clean (110) facet of Mo, full inhibitor layer of aniline (bound by aniline → C6H6N* + ½ H2), 1.54 nm² cell, 2.6 molecules per nm² | r2SCAN+rVV10 (remark: this method missed its lab check on layers' densities and losses) | total reaction energy of the layer divided by its number of molecules -3.01 eV | energy change on re-adsorption of the most loosely bound inhibitor molecule -2.82 eV
amorphous Al$_2$O$_3$ surface with an OH density of 7.2 nm⁻², full inhibitor layer of dichlorodimethylsilane (bound by SiMe2Cl2 + H* → SiC2H6Cl* + HCl), 1.11 nm² cell, 3.6 molecules per nm² | rev-vdW-DF2//r2SCAN+rVV10 (remark: r2SCAN+rVV10 missed its lab check on layers' densities and losses; one patch of a glass that a learned potential made; the slab has a lower form) | total reaction energy of the layer divided by its number of molecules -0.36 eV | energy change on re-adsorption of the most loosely bound inhibitor molecule 0.12 eV
clean TiN(100), full inhibitor layer of trichloro(propyl)silane (bound by Si(nPr)Cl3 → SiC3H7Cl2* + Cl*), 1.78 nm² cell, 1.7 molecules per nm² | rev-vdW-DF2//r2SCAN+rVV10 (remark: r2SCAN+rVV10 missed its lab check on layers' densities and losses; its electronic state is in doubt) | total reaction energy of the layer divided by its number of molecules -2.08 eV | energy change on re-adsorption of the most loosely bound inhibitor molecule -1.97 eV
bare W(110), full inhibitor layer of hexamethyldisilazane (bound by SiMe3(NHSiMe3) → Si2C6H18N* + ½ H2), 1.48 nm² cell, 2.0 molecules per nm² | optB88-vdW//r2SCAN+rVV10 (remark: r2SCAN+rVV10 missed its lab check on layers' densities and losses; a molecule has in effect broken) | total reaction energy of the layer divided by its number of molecules -1.24 eV
a-Si$_3$N$_4$ with 4.3 NH$_2$/nm² and 4.3 NH/nm², full inhibitor layer of isopropanol (bound by iPrOH → C3H7O* + H*, opening a bond of the surface), 1.16 nm² cell, 1.7 molecules per nm² | rev-vdW-DF2//r2SCAN+rVV10 (remark: r2SCAN+rVV10 missed its lab check on layers' densities and losses; one more molecule would fit; one patch of a glass that a learned potential made; sensitive to the site; the slab has a lower form; this layer may not form) | total reaction energy of the layer divided by its number of molecules -1.54 eV | energy change on re-adsorption of the most loosely bound inhibitor molecule -1.48 eV
amorphous InGaZnO$_4$ surface with an OH density of 6.9 nm⁻², full inhibitor layer of butanethiol (bound by BuSH + OH* → C4H9S* + H2O), 1.16 nm² cell, 5.2 molecules per nm² | HSE06-D3(BJ)//r2SCAN+rVV10 (remark: r2SCAN+rVV10 missed its lab check on layers' densities and losses; one patch of a glass that a learned potential made; the slab has a lower form) | total reaction energy of the layer divided by its number of molecules -0.66 eV | energy change on re-adsorption of the most loosely bound inhibitor molecule -0.32 eV
clean (110) facet of Cu, full inhibitor layer of (dimethylamino)trimethylsilane (bound by SiMe3(NMe2) → SiC5H14N* + ½ H2), 1.08 nm² cell, 1.9 molecules per nm² | RPBE//r2SCAN+rVV10 (remark: r2SCAN+rVV10 missed its lab check on layers' densities and losses) | total reaction energy of the layer divided by its number of molecules 1.24 eV | energy change on re-adsorption of the most loosely bound inhibitor molecule 1.42 eV
clean (0001) facet of Ru, full inhibitor layer of benzaldehyde (bound by benzaldehyde → C7H5O* + ½ H2), 1.57 nm² cell, 2.5 molecules per nm² | RPBE//r2SCAN+rVV10 (remark: r2SCAN+rVV10 missed its lab check on layers' densities and losses) | total reaction energy of the layer divided by its number of molecules -0.30 eV | energy change on re-adsorption of the most loosely bound inhibitor molecule 0.37 eV
methylated amorphous SiO2 (a model of SiOCH), with 2.8 Si-CH3 and 1.4 OH per nm², full inhibitor layer of butyltrihydroxysilane (bound by Si(nBu)(OH)3 → SiC4H11O3* + H*, opening a bond of the surface), 1.45 nm² cell, 2.8 molecules per nm² | rev-vdW-DF2//r2SCAN+rVV10 (remark: r2SCAN+rVV10 missed its lab check on layers' densities and losses; one patch of a glass that a learned potential made; the slab may have a lower form) | total reaction energy of the layer divided by its number of molecules -1.55 eV | energy change on re-adsorption of the most loosely bound inhibitor molecule -1.48 eV
clean (0001) facet of Co, full inhibitor layer of butanethiol (bound by BuSH → C4H9S* + ½ H2), 1.47 nm² cell, 6.1 molecules per nm² | optB88-vdW//r2SCAN+rVV10 (remark: r2SCAN+rVV10 missed its lab check on layers' densities and losses) | total reaction energy of the layer divided by its number of molecules -1.91 eV | energy change on re-adsorption of the most loosely bound inhibitor molecule -2.15 eV
amorphous HfO$_2$ surface with an OH density of 6.7 nm⁻², full inhibitor layer of acetic acid (bound by AcOH + OH* → C2H3O2* + H2O), 1.19 nm² cell, 6.7 molecules per nm² | optB88-vdW//r2SCAN+rVV10 (remark: r2SCAN+rVV10 missed its lab check on layers' densities and losses; one patch of a glass that a learned potential made) | total reaction energy of the layer divided by its number of molecules -0.37 eV | energy change on re-adsorption of the most loosely bound inhibitor molecule -0.09 eV
amorphous Ta$_2$O$_5$ surface with an OH density of 4.7 nm⁻², full inhibitor layer of (dimethylamino)trimethylsilane (bound by SiMe3(NMe2) + H* → SiC3H9* + C2H7N), 1.27 nm² cell, 3.9 molecules per nm² | optB88-vdW//r2SCAN+rVV10 (remark: r2SCAN+rVV10 missed its lab check on layers' densities and losses; one patch of a glass that a learned potential made; the slab has a lower form) | total reaction energy of the layer divided by its number of molecules -1.10 eV | energy change on re-adsorption of the most loosely bound inhibitor molecule -0.85 eV
w-CoO(0001) with a bridging OH density of 5.7 × 10¹⁴ cm⁻² (Co native oxide model), full inhibitor layer of aniline (bound by aniline + OH* → C6H6N* + H2O), 1.40 nm² cell, 3.6 molecules per nm² | HSE06-D3(BJ)//r2SCAN+rVV10 (remark: r2SCAN+rVV10 missed its lab check on layers' densities and losses) | total reaction energy of the layer divided by its number of molecules -0.03 eV
m-ZrO$_2$($\bar{1}$11) hydroxylated with 4.5 bridging OH nm⁻², full inhibitor layer of acetylacetone (enol) (bound by Hacac + OH* → C5H7O2* + H2O), 1.33 nm² cell, 3.0 molecules per nm² | optB88-vdW//r2SCAN+rVV10 (remark: r2SCAN+rVV10 missed its lab check on layers' densities and losses) | total reaction energy of the layer divided by its number of molecules -0.91 eV | energy change on re-adsorption of the most loosely bound inhibitor molecule -0.69 eV
clean NiAl(110), full inhibitor layer of aniline (bound by aniline → C6H6N* + ½ H2), 0.92 nm² cell, 4.3 molecules per nm² | r2SCAN+rVV10 (remark: this method missed its lab check on layers' densities and losses) | total reaction energy of the layer divided by its number of molecules -0.62 eV | energy change on re-adsorption of the most loosely bound inhibitor molecule -0.55 eV